- Zn4In2As3I5 (Amm2): HSE assured complexity factor of the electrons in HSE06 0.9, assured density-of-states mass of the electrons in HSE06 0.18 mₑ, least vertical distance from the electrons' band to the next, near its edge, in HSE06, up to 5 eV 0.93 eV, mean mass of the heavier carrier in HSE06 0.61 mₑ
- TlPbF₃ (R3m, rhombohedral): HSE assured complexity factor of the electrons in HSE06 3, assured density-of-states mass of the electrons in HSE06 2.13 mₑ, least vertical distance from the electrons' band to the next, near its edge, in HSE06, up to 5 eV 0.51 eV, greater of the two carriers' density-of-states masses in HSE06 2.13 mₑ
- MgZn2P2 (P-3m1): HSE assured complexity factor of the electrons in HSE06 6.6, assured density-of-states mass of the electrons in HSE06 0.81 mₑ, least vertical distance from the electrons' band to the next, near its edge, in HSE06, up to 5 eV 1.01 eV, mean mass of the heavier carrier in HSE06 0.81 mₑ
- Zn2SnAs2I2 (P-4m2): HSE assured complexity factor of the electrons in HSE06 0.9, assured density-of-states mass of the electrons in HSE06 0.19 mₑ, least vertical distance from the electrons' band to the next, near its edge, in HSE06, up to 5 eV 0.35 eV, mean mass of the heavier carrier in HSE06 0.84 mₑ
- SrSnSe₂ (R3̄m, rhombohedral): HSE assured complexity factor of the electrons in HSE06 1.1, assured density-of-states mass of the electrons in HSE06 0.28 mₑ, least vertical distance from the electrons' band to the next, near its edge, in HSE06, up to 5 eV 1.14 eV, mean mass of the heavier carrier in HSE06 0.37 mₑ
- TlBiSe2 (R-3m): HSE assured complexity factor of the electrons in HSE06 0.8, assured density-of-states mass of the electrons in HSE06 0.12 mₑ, least vertical distance from the electrons' band to the next, near its edge, in HSE06, up to 5 eV 1.54 eV, mean mass of the heavier carrier in HSE06 0.18 mₑ